Ru3AlCo3 in R3m (-3.6% uniaxial strain along [0001]) was studied in BEEF-vdW (remark: not the ground state), where its net magnetization equals 0.62 μB/atom. Sc2Ru3Co in R-3m (uniaxial strain ∥ [0001]: +1%) was studied in WC, where its net magnetization equals 0.08 μB/atom. C8H12Cl4N4O2V2 in P-1 was studied in r²SCAN+D3(BJ), where its net magnetization equals 0.06 μB/atom. L12 Fe3Pt ((111) plane strained biaxially by -0.5%) was studied in PBEsol, where its net magnetization equals 2.07 μB/atom. Experimentally, unstrained Fe3Pt (Cu3Au (L1_2) type, ordered, Pm-3m) has a saturation moment per atom of 2.2 μB (extrapolated to 0 K, magnetization). Y2Co6Al3B in P-6m2 (in the Y2Ir6Al3B lattice) was studied in mTASK, where its net magnetization equals 0.66 μB/atom. CrGa2 in P6/mmm was studied in PBEsol, where its net magnetization equals 0.92 μB/atom. BaFeSeO6 in P312 (in the BaFeTeO6 lattice) was studied in mBEEF, where its net magnetization equals 0.22 μB/atom. NiTa2Cl12 in P-1 (-1.2% uniaxial strain along [100]) was studied in r²SCAN+rVV10, where its net magnetization equals 0.13 μB/atom. Mn4PdPtNi4 in P4/m was studied in PBEsol+SOC, where its net magnetization equals 1.68 μB/atom. Within MS1, Hf3Zr2MnGaSb2 in Amm2 (spins antiparallel between neighbouring (001) planes) is found to have a net magnetization of 0.00 μB/atom. Within PBEsol, CoFe7B4 in Amm2 (at 3 GPa) is found to have a net magnetization of 1.00 μB/atom. CrBiTe2 in R-3m (at 4.5 GPa) was studied in optPBE-vdW, where its net magnetization equals 0.00 μB/atom. Within r2SCAN, MoCo3 in I4/mmm is found to have a net magnetization of 0.55 μB/atom. LaCr2Si2 in I4/mmm was studied in TASK (remark: not the ground state; doubtful), where its net magnetization equals 1.28 μB/atom. EuAuBi in P63/mmc was studied in OFR2, where its net magnetization equals 2.32 μB/atom. Within PBEsol, NaBaVF6 in P312 is found to have a net magnetization of 0.22 μB/atom. Within TASK, C6H18Cr2N12 in R-3 is found to have a net magnetization of 0.16 μB/atom. Within HSE06, Rh2CoPtAl4 in R-3m ((0001) plane strained biaxially by +1%) is found to have a net magnetization of 0.23 μB/atom. Within optB88-vdW, SrFeSn3 in I4mm is found to have a net magnetization of 0.30 μB/atom. MgHf2Ni9 in P4/mmm was studied in PBEsol, where its net magnetization equals 0.07 μB/atom. Within PBEsol, Ti2Ta2CoAl7 in Imm2 is found to have a net magnetization of 0.04 μB/atom. Within r2SCAN, CoAgNi6 in P2/m is found to have a net magnetization of 0.77 μB/atom. Within revTPSS, ordered MgHf0.5Zr0.5CoGa in P-4m2 (in the Mg2HfZrRh2Ga2 lattice) is found to have a net magnetization of 0.31 μB/atom. Hf2TiCrN4 in Pmm2 (+1.6% biaxial strain in the (100) plane, other dimensions held) was studied in HSE06, where its net magnetization equals 0.38 μB/atom.